Compound; System; Method; Remark; E_slab+ads − E_slab − E_ads,free [eV]
CF2 adsorbate on a dried a-SiO2 slab with strained, exposed Si and 1.4 free OH groups/nm²; undissociated, 0.69 molecules/nm²; ωB97M-V//r²SCAN+rVV10; "the same calculation in r2SCAN+rVV10 missed its lab check; one small patch, and a learned potential made the glass; the surface is metastable, as it has a lower form; at best metastable, as a reacted form is lower in r2SCAN+rVV10"; -0.36